Simulation summary

VW₂Si₆ (I4/mmm, #139) by r2SCAN meta-GGA -> lattice constant a 3.181 Å, lattice constant c 23.36 Å, density 8.248 g/cm³, mean distance to the nearest neighbour 2.549 Å, shortest distance between two atoms 2.472 Å
B1 zinc oxide, N-on-O substitution (NO), 12.5% N substitution by r2SCAN meta-GGA -> lattice constant a 4.277 Å, mean distance from the doped site to its 6 nearest neighbours 2.103 Å, change in volume per atom -0.136 %
Ge₂N₂O (Cmc2₁, #36), Se-on-N substitution (SeN), on 1 of 16 sublattice sites by r2SCAN meta-GGA -> lattice constant a 9.518 Å, lattice constant b 5.776 Å, lattice constant c 5.172 Å, mean distance from the doped site to its 3 nearest neighbours 2.423 Å, change in volume per atom 2.934 %
Y2CuGeBi (P63/mmc) by r2SCAN meta-GGA -> lattice constant a 4.268 Å, lattice constant c 15.10 Å